Pb5GeSe6 [#12]; DFT-HSE06; calculated smallest direct gap: 0.696 eV
V2H [I41/amd]; DFT (LDA); volume: 9.1 Å³/atom
Cu3TaS2Te2 [#35], at a pressure of 4 GPa; DFT-PBEsol; volume: 20.8 Å³/atom
Sc2ZnGeO6 [#146], +5.4% [11-20]/[1-100] shear strain; DFT-PBEsol; calculated band gap: 3.39 eV